DFT results

| Crystal | Space group | Case | Theory | Result |
|---|---|---|---|---|
| Hf2Zr2WC5 | R3m | - | r2SCAN meta-GGA | DOS near EF (about ±0.4 eV) 0.203 states/eV per atom |
| ruthenium copper oxide (RuCu3O6) | R-3, rhombohedral | iron dopant on a ruthenium site (Fe_Ru) (site 2 of 2), 1/4 substitution | r2SCAN+rVV10 | DOS near EF (about ±0.4 eV) 0.392 states/eV per atom; spin polarisation of the electronic states near the Fermi level -21.62 %; net μ_spin per cell 3.969 Bohr magnetons; max. atomic spin moment ms 2.113 Bohr magnetons |
| TaSe2 | P-6m2 | Mg substituting for Ta (site 3 of 3), 1 in 16 | r2SCAN+D3(BJ) | DOS near EF (about ±0.4 eV) 0.585 states/eV per atom |
| Ba4Sc2TaSnO12 | I4/mmm, tetragonal | - | vdW-DF3-opt1 | DOS near EF (about ±0.4 eV) 0.528 states/eV per atom |
| Pd-Ni compound Pd13Ni2 | P-1, triclinic | - | v2-sregTM | DOS near EF (about ±0.4 eV) 1.321 states/eV per atom; spin polarisation of the electronic states near the Fermi level -33.42 %; max. atomic spin moment ms 1.112 Bohr magnetons |
| Sr2Au4InSi3 | P-4m2 | - | DFT-LDA | DOS near EF (about ±0.4 eV) 0.392 states/eV per atom |
| strontium magnesium silicide (Sr2Mg5Si3) | P4mm, tetragonal | neutral vacancy on the silicon sublattice (V_Si) (site 2 of 3), periodic cell with 30 atoms | DFT (PBEsol) | DOS near EF (about ±0.4 eV) 0.300 states/eV per atom |
| RuO2 | P42/mnm | - | HSE06 hybrid DFT | DOS near EF (about ±0.4 eV) 0.225 states/eV per atom |